Computed values

We ran r2SCAN+rVV10 on ZrO₂ (Pca2₁) doped with Ti at 9.38% of the cation sublattice (relaxed lattice parameters and positions (zero stress), one Zr₂₉Ti₃O₆₄ SQS, no configurational averaging) and found that its density is 5.889 g/cm³ and its effective polar phonon frequency is 287 cm-1.

We ran DD-RSH-CAM on Sc_Hf in hafnium zirconate [Cmmm] (remark: less sure for a partly filled d or f shell; a lower state may be missing; this method missed its lab check) and found that its transition level above valence band (0/-1) is 1.42 eV and its transition level below conduction band (0/-1) is 5.03 eV.

When the reaction O-H* + Ru(dmpd)2 → O-Ru(dmpd)* + Hdmpd (Ru(dmpd)2 = bis(2,4-dimethylpentadienyl)ruthenium) on amorphous TiO₂ film surface with an areal OH density of 4.1/nm² (A = 1.46 nm² per cell) is calculated with HSE06-D3(BJ)//r2SCAN+rVV10 (remark: r2SCAN+rVV10 missed its lab check on barriers; one patch of a glass that a learned potential made), the activation barrier (from the adsorbed state) is 0.80 eV and the transition-state energy (relative to the separated reactants) is -0.74 eV.

When free-standing single layer of 1T-SnS₂ with one adsorbed lithium atom is calculated with dielectric-dependent range-separated hybrid r2SCAN (remark: a shallow level, mostly set by the cell's size; depends on the cell's size; such values missed their lab check), the transition level above valence band (+1/0) is 2.68 eV, the transition level below conduction band (+1/0) is 0.91 eV and the transition level relative to the vacuum level (+1/0) is -5.35 eV.

We ran RPBE on rescaled r2SCAN geometries on a pair of substitutional Al and Mn atoms on the Cu sublattice of copper [Fm3̄m] (separated by 2.65 Å, their lattice sites by 2.53 Å, 4 host atoms adjacent to both, 108-site supercell) (remark: the same calculation in r2SCAN missed its lab check on indium's pairs in Cu and Ag) and found that its binding energy (positive if they attract) is -0.043 eV.

When polar o-Hf₀.₅Zr₀.₅O₂ co-doped on the cation sublattice with Sc (6.25%) and Ta (6.25%) (σ = 0, Hf₁₄Zr₁₄Sc₂Ta₂O₆₄ SQS (one configuration), monodomain, direction 1 = longest axis, direction 3 = +P defined from the fluorite structure) is calculated with PBEsol (remark: not checked against measurements), the piezoelectric constant d33 is -2.1 pm/V, the piezoelectric constant d31 is -3.0 pm/V, the piezoelectric constant d32 is -2.3 pm/V, the piezoelectric constant d15 is -3.2 pm/V, the piezoelectric constant d24 is 8.5 pm/V and the piezoelectric constant d33,f of a clamped film (along c) is -3.81 pm/V.

When the gas-phase dissociative electron attachment e⁻ + La(iPr-fmd)2 → La(iPr-fmd)⁻ + iPr-fmd (iPr-fmd: N,N'-diisopropylformamidinato) is calculated with r2SCAN-D4//ωB97X-D3(BJ) (remark: not checked against measurements), the thermochemical threshold energy at 0 K is 4.12 eV.

When B on Si's site next to O on C's site in 4H-SiC [P63mc] (in its lowest form at each charge) is calculated with HSE06 (remark: not checked against measurements), the transition level above valence band (+1/0) is 2.78 eV, the pressure coefficient of the transition level's height above the valence band (+1/0) is 5 meV/GPa and the pressure coefficient of the transition level's depth below the conduction band (+1/0) is -3 meV/GPa.

We ran ωB97X-D3(BJ) on gaseous IrF2(NH2)⁻ (doublet, anion of: amidodifluoroiridium) and found that its zero-point energy is 0.787 eV, its lowest harmonic wavenumber is 53 cm-1 and its highest harmonic wavenumber is 3528 cm-1.

We ran rev-vdW-DF2 on NH₂NH on acac-precovered Ir(111) (1.9 acac/nm²) (1.61 nm² cell, acac: acetylacetonate) and found that its net Bader charge on the adsorbate is -0.14 e, its work function change on adsorption is -0.37 eV and its highest harmonic wavenumber of the adsorbate is 3354 cm-1.

We ran ωB97X-D3(BJ) on gaseous TaHF4 (name: tetrafluorohydridotantalum) and found that its zero-point energy is 0.448 eV, its lowest harmonic wavenumber is 126 cm-1 and its highest harmonic wavenumber is 2011 cm-1.

When an O atom (of a hydroxyl; neighbours Zn at 1.99 Å (which has 4 O), Zn at 2.13 Å (4 O), In at 2.29 Å (6 O); H at 0.989 Å; 0.99 Å from the defect) at interstitial H (charge +1; as a hydroxyl; nearest metals Zn at 2.5 Å, Zn at 2.5 Å, In at 2.7 Å, In at 2.9 Å and Zn at 3.1 Å) in amorphous In-Zn oxide (In:Zn = 1:2) is calculated with r2SCAN (remark: such values missed their lab check; a learned potential made the glass; includes a lasting rearrangement of the glass; the sign means little, as η is near 1), the quadrupole coupling C_Q of ¹⁷O is -4.68 MHz and the field-gradient asymmetry η is 0.90.